Computed values

Q: What does r2SCAN+rVV10 give for the reaction La-O + NH3 → La-NH2 + H-O of one molecule with one La-O bond in La2Si2O7 in the amorphous state (saddle-point configuration, typical La–O bond 2.68 Å, attacked La with 7 O, leaving O bonded to 1 Si and 3 La, angles to the bond 88°, 102° and 105°) (remark: a learned potential made the glass; other bonds change too; a higher saddle may lie on the way)?
A: The d(La–O) between the attacked and leaving atoms is 4.34 Å, the La···N separation of the attacked centre and the guest molecule's N is 2.30 Å, the interatomic distance between the reacting molecule's N and the migrating H is 1.58 Å and the r(leaving O···transferred H) is 1.06 Å.